Calculated properties

fluorinated (001)-oriented m-HfO2 slab with 7.6 bridge-bonded F atoms per nm², As atom (bonded to 3 H, and to Hf of the surface) of intact adsorbed AsH3, coverage 0.95 per nm² | r²SCAN ΔSCF on r²SCAN+rVV10 geometries (remark: not checked against measurements; one of several forms of this termination; the surface is metastable, as it has a lower form) | XPS chemical shift of As 3d5/2 vs. As bonded to 3 H in AsH3(g): -0.02 eV | As 3d5/2 binding-energy shift excluding final-state relaxation, relative to As coordinated to 3 H in gaseous AsH3: 1.44 eV | electronic relaxation part of the arsenic 3d5/2 XPS shift, referenced to As attached to 3 H in AsH3 vapour: -1.46 eV
clean GaAs(110), surface As atom (bonded to 2 Ga, and to O of the adsorbate; 1.3 Å above the adsorbate-free surface's top heavy atom) beside intact adsorbed O3, coverage 0.74 per nm² | PBEsol ΔSCF on r²SCAN+rVV10 geometries (remark: its lab check passed, but had no case like this; at best metastable, as a reacted form is lower; a bond of the surface opens) | ΔEB(As 3d5/2) relative to the substrate line: 0.67 eV
bare InAs(110), surface As atom (bonded to 3 In, and to Hf of the adsorbate; 0.2 Å below the adsorbate-free surface's top heavy atom) beside the adsorbed product of the step Hf(NMe2)4 → Hf(NMe2)3* + NMe2*, coverage 0.64 per nm² | PBEsol ΔSCF on r²SCAN+rVV10 geometries (remark: its lab check passed, but had no case like this; the product may have lower forms) | ΔEB(As 3d5/2) relative to the substrate line: -0.04 eV